Simulation summary

| formula | symmetry | case | method | remark | electron affinity [eV] |
|---|---|---|---|---|---|
| (100)-oriented tetragonal NaCdPS$_{4}$ surface | I$\bar{4}$ | 9.6 Å slab | DFT-PBEsol | - | 3.36 |
| monoclinic ordered Hf$_{0.5}$Ti$_{0.5}$SSe | C2/m | two-dimensional crystal, thickness of 4 layers | DFT (r2SCAN) | - | 5.58 |
| (10$\bar{1}$0)-oriented rhombohedral RbTlI$_{2}$ surface | R$\bar{3}$m | 4.3 Å slab | N12-SX | - | 3.09 |
| monoclinic TiMo$_{2}$S$_{5}$Se | Cm | two-dimensional crystal, thickness of 2 layers | DFT (LDA) | - | 6.09 |
| (010)-oriented monoclinic SrInClBr$_{2}$ surface | P2$_{1}$/m | 9.4 Å slab | DFT (r2SCAN) | - | 2.21 |
| MgZnSe2 | Pna21 | (110) surface, 10.7 Å film | r2SCAN+rVV10 | - | 3.39 |
| (100)-oriented tetragonal La$_{2}$NBi surface | P4/nmm | 4.8 Å slab | hybrid DFT (HSE06) | doubtful: this k-mesh is coarse for a metal | 2.24 |
| orthorhombic mercuric selenide | Pnma | two-dimensional crystal, thickness of 3 layers | r2SCAN+rVV10 | - | 4.61 |
| HfTeSe$_{4}$ | - | two-dimensional crystal | TASK | - | 4.22 |
| (110)-oriented orthorhombic potassium peroxide surface | Cmce | 9.6 Å slab | hybrid DFT (HSE06) | - | 0.72 |
| (010)-oriented monoclinic In$_{3}$Al$_{2}$NP$_{4}$ surface | Cm | 3.9 Å slab | r2SCAN+rVV10 | - | 3.53 |
| CoO$_{8}$Cl$_{2}$ | - | two-dimensional crystal | r2SCAN+rVV10 | - | 5.81 |
| (010)-oriented monoclinic Ga$_{2}$NP surface | Cm | 8.8 Å slab | hybrid DFT (HSE06) | - | 3.94 |
| (11$\bar{2}$0)-oriented rhombohedral SrHfP$_{2}$ surface | R3m | 7.6 Å slab | r2SCAN+SOC | - | 3.05 |
| RbScO$_{2}$ | - | thin (110)-oriented layer, thickness ≈ 10 Å, indices referred to the ordered cell, Na substituted for the outermost Rb | hybrid DFT (HSE06) | - | 1.61 |
| In2SnSe | I-42d | (110) surface, 4.5 Å film | DFT (LDA) | - | 4.02 |